Simulation summary

Calculations on a Hf atom (bonded to 7 O at 1.98 to 2.31 Å; bonded to the added O; 2.7 Å into the monoclinic HfO2(010) from the electrode's outer plane) at interstitial O (1.5 Å outside the electrode's outer plane) in a stack of Mo(110)/m-HfO$_{2}$(010)/Mo(110) stack with 5.6 extra O atoms per nm² with PBEsol ΔSCF on r2SCAN geometries (remark: atoms' shifts narrowly missed their lab check; one small model of the interface; a final state screened by an electron from the metal, up to 1 eV under the poorly screened one; the oxide's binding energies are probably too high) yield a Hf 4f binding-energy shift from gaseous HfF$_{4}$ (Fermi-level reference for the solid, vacuum-level reference for the gas) of -9.04 eV.